DFT results

Compound & Symmetry & Method & Result \\
\hline
umangite (Cu$_3$Se$_2$) & - & DFT-r2SCAN & interband contribution to ε$_2$ at 0.5 eV 21; interband contribution to ε$_2$ at 0.75 eV 20; interband contribution to ε$_2$ at 1 eV 17; interband contribution to ε$_2$ at 1.25 eV 14; interband contribution to ε$_2$ at 1.5 eV 6.3; interband contribution to ε$_2$ at 2 eV 3.1 \\
C$_{12}$H$_{14}$CuF$_3$O$_2$ & P$\bar{1}$, #2 & r2SCAN+rVV10 & VB1–VB2 splitting 0.01 eV \\
YZnAl4 & Cmcm & DFT-r2SCAN & optical reflectivity R at 450 nm 67 %; optical reflectivity R at 550 nm 66 %; optical reflectivity R at 633 nm 65 %; optical reflectivity R at 650 nm 65 % \\
Ag$_4$ZnF$_6$ & P4/mnc, #128 & r2SCAN + spin-orbit coupling & r2SCAN band gap with spin-orbit coupling 1.05 eV \\
Zn$_2$PdO$_4$ & Imma, #74 & DFT-r2SCAN & electron DOS effective mass 0.50 m_0; N$_c$ at 300 K 8.8e+18 cm^-3; energy separation to the next conduction band 0.76 eV; m$_h$ 1.5 m_0; density of states effective mass of holes 1.9 m_0; effective density of states in the valence band at 300 K 6.4e+19 cm^-3 \\
Hf$_4$IrAu & P4/mmm, #123 & DFT-r2SCAN & density of states at the Fermi energy 0.50 per eV per atom \\
ZrPd6Au & P4/mmm & DFT-r2SCAN & shortest Pd–Pd distance 2.79 Å; NN Pd–Au separation 2.81 Å; NN Zr–Pd separation 2.81 Å \\
BaPt$_2$P$_3$ & P2$_1$/c, #14 & DFT-r2SCAN & incompressibility 96 GPa \\
Ta6Co7 & R-3m & DFT-r2SCAN & logarithmic volume derivative of the magnetic moment 4.23; bulk modulus 242 GPa \\
MgGaAs & Cmcm, #63 & DFT-r2SCAN & C11 129 GPa; C12 33.0 GPa; C13 19.2 GPa; C22 91.8 GPa; C23 64.3 GPa; C33 120 GPa \\
Sc$_6$Ni$_2$Si & Immm, #71 & DFT-r2SCAN & ΔE$_f$ -0.43 eV/atom \\
C$_8$H$_8$Ag$_2$N$_6$O$_{11}$Zn & P$\bar{1}$, #2 & r2SCAN+rVV10 & C45 2.2 GPa; C46 3.0 GPa; C56 -0.5 GPa \\